Calculated properties

- tetragonal V-Ni-Cu compound V₂NiCu (P4/mmm): LDA (remark: doubtful: it includes the strain energy of another functional's geometry) E_f 0.0 eV per atom
- rhombohedral Sr₂ScBiO₆ (strontium scandium bismuth oxide) (R3̄): LDA (remark: doubtful: it includes the strain energy of another functional's geometry) E_f -2.8 eV per atom
- Zr3W3N4 (C2): r2SCAN+SOC (remark: doubtful: it includes the strain energy of another functional's geometry) E_f -0.8 eV per atom
- orthorhombic Sc-Zn-In compound ScZnIn₂ (Cmcm): PET-OMat-S (machine-learned potential) E_f -0.3 eV per atom
- orthorhombic HfMoGe (hafnium molybdenum germanide) (Pnma): rev-vdW-DF2 (remark: doubtful: it includes the strain energy of another functional's geometry) E_f -0.5 eV per atom
- HfTiS2Se2 (Pm): r2SCAN+rVV10 (remark: doubtful: it includes the strain energy of another functional's geometry) E_f -1.6 eV per atom
- trigonal U-Re-Os-Al compound U₄ReOsAl₆ (P3̄m1): SevenNet-0 (machine-learned potential) E_f -0.3 eV per atom
- tetragonal Pd₂FePt₃Co₂Ni₂ (I4mm): PBEsol E_f 0.0 eV per atom